First-principles data

r2SCAN predicts that Au2InBi2 (P63/mmc) (at 6 GPa) has a relative volume variation of -6.580 %.

LDA predicts that LiLuS2 (R-3m) (-1.5% biaxial strain in the (0001) plane) has an electron band mass of 0.37 mₑ.

HSE06 gives MoTi4GeSi2 (Imm2) ((001) plane strained biaxially by -1.2%) a density of states within about 0.2 eV of the Fermi energy of 0.461 states/eV per atom, a strain energy per atom of 2.771 meV/atom and an average of the two in-plane principal stresses (tension taken as positive) of -2.336 GPa.

SCAN gives PbAgZr (I4/mmm) (remark: doubtful: it includes the strain energy of another functional's geometry) a ΔEf of -0.19 eV per atom.

r2SCAN+D3(BJ) predicts that SnHf2SSe5 (Cm) has a mh* (harmonic average over directions) of 0.548 mₑ.

PBEsol predicts that MgNa4Si2Se6 (C2) (uniaxial ε_[100] = -3%, ε⊥ = 0) has a strain energy per atom of 5.003 meV/atom and an axial stress under uniaxial loading (tensile positive) of -2.085 GPa.

PET-OMat-S (machine-learned potential) predicts that VTi3Si2N2 (P-3m1) has a bulk modulus of 187 GPa.

HSE06 predicts that SnGa2Sc2O8 (C2/m) has a calculated smallest direct gap of 5.101 eV.